Computed values

Ru(0001) surface with a monolayer of hydrogen adsorbed at fcc hollow sites, surface Ru atom (bonded to 2 H and 9 Ru, and to O of the adsorbate; level with the adsorbate-free surface's top heavy atom; one of 3 alike) beside reacted HCHO (turned into CH3O (with H from the slab, on Ru)), coverage 0.99 per nm² by RPBE ΔSCF on r2SCAN+rVV10 geometries (remark: other products may be lower) → core-level Ru 3d5/2 binding energy (from the Fermi level, calibrated to one measured line) 279.99 eV, core-level Ru 3d5/2 binding-energy shift (relative to the substrate's own line) -0.01 eV
bare RuAl(110), surface Ru atom (bonded to 6 Al and 4 Ru, and to C of the adsorbate; level with the adsorbate-free surface's top heavy atom; one of 2 alike) beside reacted CF (split into C (on Al and Ru) and F (on Al and Ru)), coverage 1.00 per nm² by PBEsol ΔSCF on r2SCAN+rVV10 geometries (remark: its lab check passed, but had no case like this; its calibration, in a metal, may not carry over; other products may be lower) → core-level Ru 3d5/2 binding energy (from the Fermi level, calibrated to one measured line) 279.15 eV